| formula | symmetry | case | method | remark | result |
|---|---|---|---|---|---|
| β-MoB | Cmcm | -1.6% biaxial strain in the (001) plane | PBEsol+DMFT | - | largest local d moment surviving at long times in the paramagnet 0.064 μB; max. instantaneous d moment 1.711 μB; mass enhancement factor 1.083 |
| Ge2SiN4 | R3m | - | r²SCAN | without LO-TO splitting | highest optical phonon frequency at Γ 908 cm⁻¹ |
| wolframite-type scandium orthotantalate | - | under uniaxial strain of +2% in the [100] direction | GGA-PBEsol | - | static εr 24 |
| Si3C2Ge | Imm2 | - | MACE-MPA-0 (machine-learned potential) | - | volume per atom 13 A^3/atom |